{"formula": "rhombohedral Cd3Be2Se4Te", "sg": "R3m, rhombohedral", "xc": "HSE06 hybrid DFT", "formation energy [eV per atom]": -0.6}